compound & space group & measured & functional & remark & formation energy [eV/atom] \\
\hline
CoNi3Si8 & Pm-3m & - & r2SCAN & - & -0.40 \\
HgGaSSe & P3m1, #156 & - & PBE+D3 & doubtful: it includes the strain energy of another functional's geometry & -0.21 \\
V6BC3 & Amm2, #38 & - & r2SCAN & - & -0.57 \\
Nb2CSi & R-3m, #166 & - & PBEsol & - & -0.49 \\
WMo3Te8 & P-6m2, #187 & - & rev-vdW-DF2 & - & -0.21 \\
PdAs2O6 & P-31m, #162 & - & PBEsol & - & -0.87 \\
tetragonal PbTiO3 & P4mm & formation enthalpy = -286.5 kcal/mol, or -2.485 eV/atom (distorted CaTiO3 type, 298 K) & SCAN & doubtful: it relaxed to a cell whose proportions differ from the given one's by over 8% & -2.61 \\
Sn2GePb & P3m1, #156 & - & SevenNet-0 (machine-learned potential) & - & 0.13 \\
Ba3ZrOsO7 & I4mm, #107 & - & optB88-vdW & doubtful: it includes the strain energy of another functional's geometry & -2.95 \\
AgNiSn2 & P-3m1, #164 & - & PBE & - & -0.11 \\
Re2Se3Te & P3m1, #156 & - & PBE+D3(BJ) & - & -0.01 \\
BSb & P63mc & - & r2SCAN & doubtful: it includes the strain energy of another functional's geometry & 0.30 \\
Zn2ZrTiO6 & C2/m, #12 & - & MACE-MPA-0 (machine-learned potential) & - & -2.57 \\
HfNb3WC5 & R3m, #160 & - & MACE-MPA-0 (machine-learned potential) & - & -0.50 \\
Fe2CoMn & P4/mmm, #123 & - & LDA & doubtful: it includes the strain energy of another functional's geometry & -0.03 \\
CaSi2 & I41/amd & CaSi2 (C12, R-3m): formation enthalpy = -151 kJ/mol (298 K) & r2SCAN & - & -0.39 \\